Simulation summary

Formula & Space group & System & Functional & Remark & Result \\
\hline
LaNiC₂ (lanthanum nickel dicarbide) & #38 & crystal structure from r²SCAN, cell edges a, b, c in order of increasing length & PBEsol + Boltzmann transport with a constant mean free path & the same calculation in r2SCAN missed its lab check; a component's sign depends on the scattering that is assumed; so anisotropic that a polycrystal's value can lie far from the mean & 295 K ordinary Hall coeff. (low field, B along a, − for electrons, + for holes) 2.94 ×10⁻¹⁰ m³/C; low-field ordinary Hall constant at 295 K for a field applied along the b direction (positive if hole-like) -1.63 ×10⁻¹⁰ m³/C; low-field ordinary Hall coefficient RH at 295 K for B ∥ c -1.26 ×10⁻¹⁰ m³/C; directional mean of the ordinary Hall coefficient for ωcτ ≪ 1 at 295 K (RH < 0 for electrons) 0.015 ×10⁻¹⁰ m³/C \\
bulk solid phase of ZrF₄ & C2/c & etch reaction ZrF4(s) + 4 Hhfac(g) → Zr(hfac)4(g) + 4 HF(g) & RPBE//r²SCAN+rVV10 & only r2SCAN+rVV10 has a lab check's verdict & energy of the overall reaction per atom removed 1.78 eV \\
β-Si3N4(0001) with 6.0 NH2 and 6.0 NH per nm² & - & band of the symmetric N-H stretch of hydrogen-bonded NH2 bonded to Hf and Si (one mode per cell) at the reacting site after the step N-H* + Hf(OMe)4 → N-Hf(OMe)3* + MeOH, 1.5 nm² cell & DFT-PBEsol & not checked against measurements; the product may have lower forms & per-cell infrared absorption intensity for light polarized normal to the surface 4.6 km/mol \\
monoclinic hafnium dioxide & - & carbon substituting for oxygen complexed with an oxygen monovacancy, ground-state configuration in each charge state & DFT-r2SCAN & the supercell may bias an open shell's anisotropy; not checked against measurements & algebraically smallest eigenvalue of Pij, the elastic dipole tensor, in the -1 charge state with EF at the valence-band edge (positive if the crystal expands) 3.4 eV; elastic dipole P_mid (intermediate eigenvalue, positive for outward expansion of the crystal), charge -1, EF = VBM 5.1 eV; most positive principal value of the elastic dipole tensor for charge state -1, Fermi level pinned at the VBM (positive for an expansive defect) 10.1 eV \\
α-aluminium oxide & #167 & iron substituting for aluminum, ground-state configuration in each charge state & DFT-r2SCAN & the supercell may bias an open shell's anisotropy; not checked against measurements & rate of change of the formation energy with equibiaxial tensile strain in (001), charge -1, Fermi level at the top of the valence band -265 meV/%; lowest slope of formation energy vs. tensile strain among defect orientations, uniaxial stress along [100], charge -1, Fermi level at the valence band maximum -99 meV/%; upper limit over orientations of the formation energy vs. tensile strain slope, uniaxial stress along [100], charge -1, Fermi energy at the valence band edge -84 meV/% \\
gallium zinc oxide (amorphous, 2 Ga per 1 Zn) & - & Ga atom (neighbours O at 1.82, 1.84 and 1.88 Å; nearest metal Ga at 2.74 Å; 1.58 Å from the defect) with the most spin in its sphere at an O vacancy (charge +1; the missing O was bonded to 3 Ga; nearest metals Ga at 1.6 Å, Ga at 1.9 Å, Ga at 2.1 Å, Zn at 3.2 Å and Ga at 3.2 Å) & HSE06 on r²SCAN geometries & not checked against measurements; a learned potential made the glass; this method's Ga and In couplings were 30 to 70% too small in two measured radicals; the isotropic part lacks core polarization; this form is never the stable one in HSE06 & ⁶⁹Ga Fermi-contact hyperfine constant 1358 MHz; principal ⁶⁹Ga hyperfine coupling constant of smallest magnitude 1299 MHz; intermediate-magnitude principal component of the gallium-69 hyperfine interaction 1303 MHz; largest-magnitude principal value of the ⁶⁹Ga hyperfine tensor 1472 MHz \\
amorphous oxide with a metal composition of In:Ga:Zn = 2:2:1 & - & In atom (bonded to 5 O; 3.11 Å from the defect) at interstitial H (charge -1; as H on metal; nearest metals Ga at 1.6 Å, In at 2.7 Å, Zn at 2.8 Å, In at 3.1 Å and Ga at 3.5 Å) & HSE06 on r²SCAN geometries & such values missed their lab check, which had only other elements; a learned potential made the glass; usually not the lowest form at this charge; includes a lasting rearrangement of the glass & nuclear quadrupole interaction constant C_Q(¹¹⁵In) 169 MHz \\
gaseous N,N'-di-tert-butylacetamidine (HtBu-amd) & - & C atom (bonded to 3 H and C; C-C 1.53 Å; the highest in binding energy of 3 such), isolated-molecule calculation & r²SCAN+rVV10 & - & C-H bond distance 1.09 Å \\
gaseous ZnF(OH)⁻ & - & doublet, anion of: fluoro(hydroxo)zinc & ωB97X-D3(BJ) & - & harmonic frequency ω_1 (of 6 modes, lowest first) 127 cm^-1; harmonic frequency ω_2 (of 6 modes, lowest first) 294 cm^-1; harmonic frequency ω_3 (of 6 modes, lowest first) 454 cm^-1; harmonic frequency ω_4 (of 6 modes, lowest first) 502 cm^-1; harmonic frequency ω_5 (of 6 modes, lowest first) 730 cm^-1; harmonic frequency ω_6 (of 6 modes, lowest first) 3849 cm^-1 \\
gas-phase dissociative ionization e⁻ + Si(O)MeCl → SiMeCl + O⁺ + 2 e⁻ & - & - & ωB97M-V//ωB97X-D3(BJ) & not checked against measurements & thermochemical reaction threshold ΔE(0 K) 19.84 eV \\
zinc-blende SiGe & F-43m & vacancy of Ge next to a vacancy of Si, an ordered alloy, charge -1, spin 1/2, about C1 symmetry & r²SCAN on HSE06 geometries & the ground state is unsure; sensitive to the k-mesh & total spin population on the Ge atoms 0.65 electrons; total spin population on the Si atoms 0.35 electrons \\
gas-phase reaction SiMe3(OEt) → SiHMe3 + MeCHO & - & - & transition-state theory on ωB97M(2)//PBE0-D3(BJ) & not checked against measurements & base-10 logarithm of the high-pressure limiting rate constant (in s⁻¹) at 200 °C -20.6; base-10 logarithm of the high-pressure limiting rate constant (in s⁻¹) at 300 °C -14.7; base-10 logarithm of the high-pressure limiting rate constant (in s⁻¹) at 400 °C -10.6 \\
rutile TiO2 & - & (001) film clamped to the lattice of IrO2, space group P42/mnm, the ideal rutile cell's axes a ≤ b & DFT-PBEsol & the same calculation in PBEsol on the r2SCAN+rVV10 structure missed its lab check & optical dielectric constant along the a axis 7.62; bb component of the electronic dielectric tensor 7.62; c-axis electronic dielectric constant 8.67 \\
amorphous SiO₂ with a methylated surface, used as a model of SiOCH, having 2.8 Si-CH₃ and 1.4 OH per square nanometer & - & reaction C2H3O2* + NH3 → AcOH + NH2* at a full inhibitor layer of acetic acid (bound by AcOH + OH* → C2H3O2* + H2O; 0.7 per nm²), 1.45 nm² supercell & r²SCAN+rVV10 & this method missed its lab check on layers' densities and losses; one patch of a glass that a learned potential made; the slab may have a lower form & activation energy Ea referenced to the adsorbed state 0.66 eV; ΔE‡ relative to the separated reactants 0.29 eV; E(adsorbed products) − E(separated reactants) -0.12 eV; energy of the separated products relative to the separated reactants 0.44 eV; desorption energy of the gaseous by-product 0.57 eV \\
Mo at the coincidence interface of Ru(0001) with β-Si3N4(0001) & - & one solute atom per 1.58 nm², matched at 25:3 surface cells, rotated by 30°, Si3N4 strained by 2.6% and 2.6% & DFT-r2SCAN & not checked against measurements; an idealized interface, with no sites tried inside the Si3N4; may not be fully relaxed & ΔE_seg (free surface) for a solute moving from a bulk Ru substitutional site onto the Ru fracture surface, negative if bound -0.44 eV \\
otherwise H-passivated Si(110) surface & - & reaction SiH3Cl(g) → SiH3* + Cl* (dissociative adsorption) at two top atoms that surface each other across a trough (bare Si and bare Si), 1.25 nm² surface cell & r²SCAN+rVV10 & - & transition-state interatomic distance of the Si–Si bond made in the reaction 2.88 Å; R(Cl-Si) in the transition-state geometry, new bond 2.73 Å; TS bond length of the Si–Cl bond that is cleaved 2.20 Å; lower bound on the imaginary frequency of the transition state 358 cm^-1 \\